Calculated properties

Within r²SCAN + spin-orbit coupling, holes in ZnSnAsP (R3m) (remark: The undoped crystal's own electrons and holes change the coefficient by 10 μV/K or more up to 10¹⁹ per cm³ at 600 K and up to 10¹⁹ at 900 K, and the second set's often at heavier doping and lower temperature too. Those values, of which some even have their sign reversed, hang on the gap, and on giving electrons and holes the same relaxation time. r2SCAN usually makes a gap too narrow. HSE06 gives these bands a gap of 0.57 eV) is found to have a Seebeck coefficient α for a doping density of 1e+18/cm³ at 600 K of -20 μV K⁻¹, a Seebeck coefficient α for a doping density of 1e+19/cm³ at 600 K of 331 μV K⁻¹, a Seebeck coefficient α for a doping density of 1e+20/cm³ at 600 K of 190 μV K⁻¹ and a Seebeck coefficient α for a doping density of 1e+21/cm³ at 600 K of 58 μV K⁻¹. Within r2SCAN, SmPd2Al3 (P6/mmm) is found to have a resistivity ρ at 300 K of 15.0 μΩ cm. Within r2SCAN, orthorhombic InAsO4 (Cmcm) is found to have a Fröhlich α (electrons) of 1.68, a conduction-band polaron binding energy of 93 meV, a polaronic electron mass of 0.42 m0, a dimensionless Fröhlich hole–phonon coupling constant of 4.18, an E_bind of the hole polaron of 244 meV and a ⟨ħω_LO⟩ of 54 meV. Within r²SCAN+U, tetragonal CaCrF4 (I4/mcm) is found to have an avg. on-site spring constant k of Ca of 139 N/m, an avg. on-site spring constant k of Cr of 248 N/m and an avg. on-site spring constant k of F of 107 N/m. Within r2SCAN, monoclinic Zn3(BO3)(PO4) (Cm) is found to have a heat of formation of -2.12 eV atom⁻¹. Within r2SCAN, Sr2Cu(HSeO3)2(SeO3)2 (P-1) is found to have a net spin moment of 0.00 μ_B/atom. Within r2SCAN, aluminium cyclohexaphosphate (AlP3O9) is found to have an Al phonon band center of 419 1/cm, a P phonon band center of 657 1/cm and an O phonon band center of 559 1/cm. orthorhombic Sr2ZnS3 (Pnma) (T = 300 K) was studied in r2SCAN, where its median speed of heat-carrying phonons along the highest-κ direction equals 1.7 km/s and its median relaxation time of heat-carrying phonons along the highest-κ direction equals 6.3 ps.